Computed values

Q: What does DFT (LDA) give for the neutral point defect V_Se (next to 3 Ge) in Ge2SbSe3 [P-1] (36-atom cell)?
A: The density of states within about 0.4 eV of the Fermi level is 0.218 states/eV per atom.

Q: What does DFT-HSE06 give for the point defect Zn_Mg (site 1 of 2) in SrMg2Rh [R3m] (1 in 16)?
A: The substitution energy is -0.29 eV.

Task: estimate the DFT-HSE06 result for Rh substituting for Nb in D022 NbAl3 [I4/mmm] (1 in 9).
Answer: substitution energy 0.25 eV

Q: What does DFT-r2SCAN give for the (010) La2PdCu surface [Amm2] (7.9 Å film)?
A: The density of states within about 0.2 eV of the Fermi level is 0.791 states/eV per atom.

Q: What does DFT-HSE06 give for ScInGaN3 [Cc]?
A: The theoretical widest gap near the Fermi level is 3.325 eV and the theoretical gap between filled and empty levels is 3.325 eV.

Q: What does DFT-r2SCAN give for the (100) Co4Ni5 surface [I4/mmm] (14.7 Å film)?
A: The mean distance to the nearest neighbour is 2.406 Å, the distance between the film's outermost nuclei is 13.41 Å and the shortest distance between two atoms is 2.306 Å.

Task: estimate the DFT (LDA) result for a nanosheet of SnSiTe3 [P-31m] (1 layer).
Answer: work function 5.09 eV

Q: What does HISS give for the (10-10) CdSn3Se4 surface [R-3m] (4.8 Å film)?
A: The theoretical smallest direct gap is 0.964 eV.

Q: What does DFT-r2SCAN give for the (001) Pd3AuZn surface [C2/c] (4.5 Å film)?
A: The work function is 5.09 eV.

Q: What does DFT-PBEsol give for SrCa4MgO6 [C2/m]?
A: The energy of formation is -2.91 eV/atom.

Q: What does GW (G₀W₀@r2SCAN) give for the point defect S_O (site 4 of 7) in Na2ZrGe2O7 [P-1] (1 in 14)?
A: The theoretical widest gap near the Fermi level is 5.968 eV and the theoretical gap between filled and empty levels is 5.968 eV.

Q: What does BEEF-vdW give for the point defect In_Ta (site 1 of 2) in 4Hb-TaSe2 (1 in 16) (remark: doubtful: the cells may differ in a second way, such as a distortion that only some of them made, so their differences needn't come from the stated change)?
A: The density of states within about 0.4 eV of the Fermi level is 0.532 states/eV per atom.